As measured, CuBr (F-43m) has a density of 5 g/cm³ and a = 5.691 Å (sphalerite, 298 K). GGA-PBE predicts that zinc blende copper(I) bromide has a density of 5.077 g/cm³, a mean distance to the nearest neighbour of 2.479 Å, a lattice constant a of 5.725 Å and a mean distance from the Br site to its 4 nearest neighbours of 2.479 Å.

GGA-PBE gives ordered Mg₀.₅Hg₀.₅La₂Se₄ (I-4) a density of 6.278 g/cm³, a mean distance to the nearest neighbour of 2.857 Å, a lattice constant a of 8.911 Å, a lattice constant c of 9.410 Å and a mean distance from the Mg site to its 8 nearest neighbours of 3.086 Å.

GGA-PBE gives AuGaO2 (P3m1) a density of 8.906 g/cm³, a mean distance to the nearest neighbour of 1.979 Å, a lattice constant a of 3.147 Å, a lattice constant c of 6.492 Å and a mean distance from the Au site to its 4 nearest neighbours of 2.398 Å.

GGA-PBEsol predicts that Na₄BN₂Cl (P4/mmm) has a density of 1.336 g/cm³, a mean distance to the nearest neighbour of 2.066 Å, a lattice constant a of 4.792 Å, a lattice constant c of 8.998 Å and a mean distance from the Na site to its 2 nearest neighbours of 2.402 Å.

r²SCAN gives CaCdMg₂O₄ (Cm) a density of 3.832 g/cm³, a mean distance to the nearest neighbour of 2.025 Å, a lattice constant a of 12.72 Å, a lattice constant b of 3.450 Å, a lattice constant c of 5.912 Å and a β of the conventional cell of 117.7 °.

GGA-PBE predicts that ordered InP₀.₅As₀.₅ (P3m1) has a density of 4.973 g/cm³, a mean distance to the nearest neighbour of 2.610 Å, a lattice constant a of 4.285 Å, a lattice constant c of 7.045 Å and a mean distance from the In site to its 4 nearest neighbours of 2.631 Å.

In the lab, unstrained CsI (CsCl structure, Pm-3m) shows a density of 4.525 g/cm³. GGA-PBEsol predicts that cesium iodide (Fm-3m) (ε_biax = -1.5% in the (001) plane) has a density of 3.969 g/cm³, a mean distance to the nearest neighbour of 3.765 Å, a shortest distance from Cs to its first shell of neighbours of 3.765 Å, a longest distance from Cs to its first shell of neighbours of 3.834 Å and a strain normal to the (001) plane of 0.318 %.

GGA-PBEsol gives NaPAsI (P4mm) a density of 3.664 g/cm³, a mean distance to the nearest neighbour of 2.591 Å, a lattice constant a of 4.303 Å, a lattice constant c of 6.261 Å and a mean distance from the Na site to its 8 nearest neighbours of 3.218 Å.

DFT-LDA gives luzonite-type In₀.₇₅Ga₀.₂₅As (P-43m) (-1.5% [110] uniaxial strain) a density of 5.714 g/cm³, a mean distance to the nearest neighbour of 2.510 Å, a shortest distance from Ga to its first shell of neighbours of 2.453 Å, a longest distance from Ga to its first shell of neighbours of 2.462 Å and a mean transverse strain of 0.440 %.

When Ta4C3 (R-3m) is measured, a = 3.116, c = 30 Å (laitakarite type). PBE+D3(BJ) predicts that ζ-Ta₄C₃ has a density of 14.80 g/cm³, a mean distance to the nearest neighbour of 2.186 Å, a lattice constant a of 3.114 Å, a lattice constant c of 30.46 Å and a mean distance from the Ta site to its first shell of neighbours of 2.202 Å.

In the lab, PtSi (MnP type, Pnma) shows a density of 12.4 g/cm³. GGA-PBEsol gives platinum silicide (Pm-3m) a density of 13.12 g/cm³, a mean distance to the nearest neighbour of 2.637 Å, a lattice constant a of 3.045 Å and a shortest distance from Pt to another atom of 2.637 Å.

As measured, TiO2 (P42/mnm) has a density of 4.2 g/cm³ (rutile, specific gravity) and a = 4.593, c = 2.961 Å (rutile). r²SCAN predicts that rutile titanium dioxide has a density of 4.230 g/cm³, a mean distance to the nearest neighbour of 1.952 Å, a lattice constant a of 4.602 Å, a lattice constant c of 2.961 Å and a shortest distance from Ti to another atom of 1.952 Å.

GGA-PBE gives NbZrSr₂O₆ (P4/mmm) a density of 5.409 g/cm³, a mean distance to the nearest neighbour of 2.215 Å, a lattice constant a of 4.117 Å, a lattice constant c of 8.249 Å and a mean distance from the Nb site to its 6 nearest neighbours of 2.045 Å.

Experiment gives NbN (B1 (NaCl), Fm-3m) a density of 8.43 g/cm³. GGA-PBE predicts that niobium nitride (P6₃mc) has a density of 6.704 g/cm³, a mean distance to the nearest neighbour of 1.984 Å, a lattice constant a of 3.189 Å, a lattice constant c of 6.014 Å and a shortest distance from Nb to another atom of 1.984 Å.

rev-vdW-DF2 predicts that ordered PbS₀.₅Se₀.₂₅Te₀.₂₅ (Pm) has a density of 7.580 g/cm³, a mean distance to the nearest neighbour of 2.905 Å, a lattice constant a of 4.400 Å, a lattice constant b of 4.351 Å, a lattice constant c of 12.58 Å and a β of the conventional cell of 90.49 °.

GGA-PBEsol predicts that PtKS₆I (P312) has a density of 3.800 g/cm³, a mean distance to the nearest neighbour of 2.456 Å, a lattice constant a of 6.144 Å, a lattice constant c of 7.399 Å and a mean distance from the Pt site to its 6 nearest neighbours of 2.346 Å.